compound  case  theory  remark  ⁷¹Ga quadrupole coupling constant (C_Q) [MHz]
amorphous InGaZnO4 of low density (4.75 g/cm³)  Ga atom (bonded to 4 O; 3.25 Å from the defect) at an O vacancy holding one H (charge -1; as H on metal; the missing O was bonded to 2 In and 1 Ga; nearest metals Ga at 1.7 Å, In at 1.9 Å, Ga at 3.3 Å, Zn at 3.6 Å and In at 3.7 Å)  HSE06 on r²SCAN geometries  such values missed their lab check; a learned potential made the glass; it may ionize in a larger cell; metals trap two of the electrons, and in HSE06 such forms are almost never as stable as charge +1; the sign means little, as η is near 1  12.7